Calculated properties

With HSE06 on r2SCAN geometries, we obtain for the Lomer edge dislocation in aluminum arsenide (F-43m) (Burgers vector 1/2⟨110⟩, line along ⟨110⟩, glide plane (001), core structure: 5/7 ring, dipole array with cores 20 Å apart) (remark: not checked against measurements; the crystal between the cell's cores is strongly sheared) an E/L (core + elastic), Al/As core average of 1.116 eV/Å.
Calculations on the 30° Shockley partial in zinc(II) sulfide (F-43m) (Burgers vector 1/6⟨112⟩, line along ⟨110⟩, glide plane (111), core structure: glide set, unreconstructed, dipole array with cores 18 Å apart) with HSE06 on r2SCAN geometries (remark: not checked against measurements) yield an average line energy of the S- and Zn-terminated dislocation cores, sum of core, elastic strain and fault terms of 0.332 eV/Å.
With dielectric-dependent r2SCAN hybrid on r2SCAN geometries, we obtain for the Frank partial of vacancy type in silicon (Fd-3m) (Burgers vector b = 1/3⟨111⟩, dislocation line ∥ ⟨110⟩, stacking fault plane (111), most stable core found, periodic dipole array, core–core distance 16 Å) (remark: not checked against measurements; a split core, whose energy depends on the cell) a line energy (core, elastic and stacking fault parts, mean of two unlike cores) of 1.025 eV/Å.
Calculations on the 1/2⟨110⟩ 60° dislocation in elemental silver (Fm-3m) (b = 1/2⟨110⟩, line direction ⟨110⟩, slip plane (111), periodic dislocation dipole, core separation 25 Å) with r2SCAN on PBEsol geometries (remark: not checked against measurements) yield a total dislocation energy per unit length, core plus elastic of 0.375 eV/Å.
With dielectric-dependent r2SCAN hybrid on r2SCAN geometries, we obtain for the perfect 60° dislocation in GaAs (F-43m) (Burgers vector 1/2⟨110⟩, line along ⟨110⟩, glide plane (111), core structure: Ga core: glide set, with a 5/7 ring and a single period; As core: glide set, with a 5/7 ring and its core atoms paired along the line, dipole array with cores 20 Å apart) (remark: not checked against measurements) an E/L (core + elastic), As/Ga core average of 1.012 eV/Å.
With HSE06 on r2SCAN geometries, we obtain for the 90° Shockley partial in CdTe (F-43m) (Burgers vector 1/6⟨112⟩, line along ⟨110⟩, glide plane (111), core structure: glide set, unreconstructed, dipole array with cores 22 Å apart) (remark: not checked against measurements; the cell has little or no gap, so it may not be converged) an average line energy of the Cd- and Te-terminated dislocation cores, sum of core, elastic strain and fault terms of 0.355 eV/Å.
With dielectric-dependent r2SCAN hybrid on r2SCAN geometries, we obtain for the 90° Shockley partial in gallium antimonide (F-43m) (Burgers vector 1/6⟨112⟩, line along ⟨110⟩, glide plane (111), core structure: glide set, with the single-period reconstruction, dipole array with cores 21 Å apart) (remark: not checked against measurements; the cell has little or no gap, so it may not be converged; an electronic state is unsure) an average line energy of the Ga- and Sb-terminated dislocation cores, sum of core, elastic strain and fault terms of 0.470 eV/Å.
With HSE06 on r2SCAN geometries, we obtain for the perfect screw dislocation in SiC (F-43m) (Burgers vector 1/2⟨110⟩, line along ⟨110⟩, core structure: glide set, reconstructed with a double period, dipole array with cores 15 Å apart) (remark: not checked against measurements) a total dislocation energy per unit length, core plus elastic of 1.983 eV/Å.
Calculations on the perfect basal screw dislocation in ZnO (P63mc) (Burgers vector 1/3⟨11-20⟩, line along ⟨11-20⟩, core structure: shuffle set, in the middle of a six-membered ring, dipole array with cores 16 Å apart) with dielectric-dependent r2SCAN hybrid on r2SCAN geometries (remark: not checked against measurements) yield a total dislocation energy per unit length, core plus elastic of 0.631 eV/Å.
With PBEsol, we obtain for the 1/2⟨110⟩ edge dislocation in gold (Fm-3m) (b = 1/2⟨110⟩, line direction ⟨112⟩, slip plane (111), periodic dislocation dipole, core separation 26 Å) (remark: not checked against measurements) a total dislocation energy per unit length, core plus elastic of 0.381 eV/Å and a dislocation formation volume per unit length of 3.3 Å³/Å.
Calculations on the 90° Shockley partial in Ge (Fd-3m) (Burgers vector 1/6⟨112⟩, line along ⟨110⟩, glide plane (111), core structure: glide set, with the double-period reconstruction, dipole array with cores 20 Å apart) with dielectric-dependent r2SCAN hybrid on r2SCAN geometries (remark: not checked against measurements) yield an E_core + Eel + ESF per unit length of dislocation of 0.492 eV/Å.
Calculations on the perfect screw dislocation in aluminum antimonide (F-43m) (Burgers vector 1/2⟨110⟩, line along ⟨110⟩, core structure: glide set, reconstructed with a double period, dipole array with cores 21 Å apart) with dielectric-dependent r2SCAN hybrid on r2SCAN geometries (remark: not checked against measurements) yield a total dislocation energy per unit length, core plus elastic of 0.688 eV/Å.
Calculations on the 1/2⟨110⟩ 60° dislocation in Ir (Fm-3m) (Burgers vector 1/2⟨110⟩, line along ⟨110⟩, glide plane (111), dipole array with cores 24 Å apart) with PBEsol (remark: not checked against measurements) yield a total dislocation energy per unit length, core plus elastic of 2.120 eV/Å, an elastic energy prefactor Kb²/(4π) of the dislocation line of 1.089 eV/Å and a dislocation formation volume per unit length of 2.8 Å³/Å.